Simulation summary

binary-encounter-Bethe (BEB) theory on G0W0 levels//ωB97X-D3(BJ) predicts that gaseous Fe(CO)4(SMe2) (name: tetracarbonyl(dimethyl sulfide)iron) (remark: not checked against measurements) has a maximum total EI cross section of 25.9 Å² and an incident electron energy at maximum ionization cross section of 88 eV.